{"formula": "TiZr2GeO8", "sg": "Cm", "case": "at 5 GPa", "xc": "B3LYP", "computed energy gap [eV]": 5.13}
{"formula": "Mg3Sb2P4", "sg": "P-43m", "case": "+2.4% biaxial strain in the (001) plane", "xc": "DFT (r2SCAN)", "computed energy gap [eV]": 0.00}
{"formula": "zinc-blende CdS", "sg": "F-43m", "case": "+1.5% uniaxial strain along [001]", "xc": "DFT (PBEsol)", "lowest ω_opt(Γ) (< 0 if imaginary) [cm⁻¹]": 232.1}
{"formula": "TaFeBa2O6", "sg": "P4/mmm", "xc": "DFT (r2SCAN)", "DOS near EF (about ±0.2 eV) [states/eV per atom]": 0.139, "spin polarization ratio near the Fermi energy [%]": -66.27, "largest on-site spin moment [Bohr magnetons]": 3.982}